Simulation summary

GGA-PBEsol run on PdLaMg2 (space group Cmcm), Cd-on-Mg substitution, 1 in 12 finished: ΔE_sub = -0.23 eV
HSE run on YNbSi (space group P4/nmm), Sc substituting for Nb, 1 in 8 finished: ΔE_sub = 0.15 eV
DFT-LDA run on Sb3AsS6 (space group P21/m), P substituting for S (site 3 of 6), 1 in 24 (remark: doubtful: it includes the strain energy of another functional's geometry) finished: ΔE_sub = 1.50 eV
AM05 run on SnMg2SrSi (space group I4mm), Ga-on-Sn substitution, 1 in 5 (remark: doubtful: it includes the strain energy of another functional's geometry) finished: ΔE_sub = 0.08 eV
MACE-MPA-0+D3(BJ) (machine-learned potential) run on Al3Ga2In3As8 (space group Cm), Sn-on-Ga substitution (site 1 of 2), 1 in 6 finished: ΔE_sub = 0.72 eV
PET-OMat-S (machine-learned potential) run on TaCr3Cu2S8 (space group R-3m), Ni-on-Cr substitution, 1 in 6 (remark: not the ground state) finished: ΔE_sub = 1.46 eV
r2SCAN+SOC run on Zr3Li (space group I4/mmm), Hf-on-Li substitution, 1 in 8 (remark: doubtful: it includes the strain energy of another functional's geometry) finished: ΔE_sub = -0.81 eV
GGA-PBEsol run on ordered InP0.5As0.5 (space group P3m1), Sb-on-P substitution (site 3 of 4), 1 in 12 finished: ΔE_sub = 0.41 eV
DFT-LDA run on PtLi2H6 (space group Fm-3m), Bi-on-Pt substitution, 1 in 8 (remark: doubtful: it includes the strain energy of another functional's geometry) finished: ΔE_sub = 7.35 eV
MACE-MPA-0 (machine-learned potential) run on NbMoAlC (space group P63mc), Cr substituting for Mo, 1 in 8 finished: ΔE_sub = 0.02 eV
optB88-vdW run on B3 AlP, W-on-Al substitution, 1 in 27 (remark: doubtful: it includes the strain energy of another functional's geometry) finished: ΔE_sub = 3.98 eV
r2SCAN+rVV10 run on alpha-Ge3N4, Cu-on-Ge substitution (site 2 of 2), 1 in 12 (remark: doubtful: it includes the strain energy of another functional's geometry) finished: ΔE_sub = 4.96 eV
GGA-PBEsol run on FeAl3Si2 (space group Pbcn), Zn substituting for Si, 1 in 8 finished: ΔE_sub = 0.68 eV
PET-OMat-S (machine-learned potential) run on MgGeP2 (space group I-42d), Pd-on-Ge substitution, 1 in 10 finished: ΔE_sub = 1.52 eV
SOGGA11 run on B2 PdCu (space group Pm-3m), Bi substituting for Pd, 1 in 16 finished: ΔE_sub = -0.13 eV
r²SCAN run on AgPdSrGe2 (space group I-4m2), Zn-on-Pd substitution, 1 in 5 finished: ΔE_sub = 0.55 eV
PET-OMat-S (machine-learned potential) run on Cu2PdHf2 (space group P4/mbm), Ni-on-Pd substitution, 1 in 6 finished: ΔE_sub = 1.00 eV
HSE run on chalcopyrite GaCuTe2, As-on-Ga substitution, 1 in 8 (remark: doubtful: it includes the strain energy of another functional's geometry) finished: ΔE_sub = 2.11 eV
HSE run on Y3SbO7 (space group Cmcm), Bi substituting for Sb, 1 in 4 (remark: doubtful: it includes the strain energy of another functional's geometry) finished: ΔE_sub = 3.02 eV
r2SCAN+rVV10 run on CuAl2-type FeGe2, Mn-on-Fe substitution, 1 in 8 (remark: doubtful: it includes the strain energy of another functional's geometry) finished: ΔE_sub = -0.24 eV
HSE run on anticotunnite Mg2Si, Sb-on-Si substitution, 1 in 16 finished: ΔE_sub = -0.88 eV
r2SCAN+rVV10 run on ZnNiRhSc (space group F-43m), Pd-on-Ni substitution, 1 in 8 finished: ΔE_sub = -0.84 eV
HSE run on MgNaSb (space group P4/nmm), Ca-on-Mg substitution, 1 in 16 finished: ΔE_sub = -0.31 eV
BEEF-vdW run on β-PbO2 (space group P4_2/mnm), vanadium-on-Pb substitution, 1 in 8 finished: ΔE_sub = -4.67 eV